{"formula": "hydroxylated α-Al2O3(0001) (15.3 bridging OH/nm²)", "case": "surface Al atom (bonded to 5 O, and to F of the adsorbate; 1.3 Å below the adsorbate-free surface's top heavy atom) beside reacted PF5 (split into F4HOP (with OH from the slab, with no bond to the surface) and F (on Al)), adsorbate coverage of 0.73 per nm²", "xc": "r2SCAN on r2SCAN+rVV10 geometries", "remark": "other products may be lower", "ground-state q_Bader(Al) [e]": 2.52, "net Bader charge of the core-ionized aluminum atom, core-hole charge included [e]": 3.00}
{"formula": "2H-AlN", "case": "V_N defect, q = +1", "xc": "DFT (r2SCAN)", "remark": "the vacancy's electrons may be shared out unevenly", "net Bader charge of one aluminum atom located 1.9 Å from the center of the defect, for the lower-valued of 2 kinds of site there [e]": 1.81, "Al Bader charge averaged over 2 atoms of the type with the higher signed value among 2 types 1.9 Å from the defect center [e]": 1.98, "q_Bader(Al) for one atom 2.0 Å from the defect center [e]": 2.13, "⟨q_Bader⟩ over 11 N atoms at 3.1 Å from the defect centre [e]": -2.40, "q_Bader(Al) for one atom 3.1 Å from the defect center [e]": 2.40}
{"formula": "clean NiAl(110) slab", "case": "surface Al atom (bonded to 6 Ni and 4 Al, and to C of the adsorbate; level with the adsorbate-free surface's top heavy atom) beside reacted CF (split into C (on Al and Ni) and F (on Al)), adsorbate coverage of 1.08 per nm²", "xc": "r2SCAN on r2SCAN+rVV10 geometries", "remark": "other products may be lower", "ground-state q_Bader(Al) [e]": 1.74, "net Bader charge of the core-ionized aluminum atom, core-hole charge included [e]": 0.53}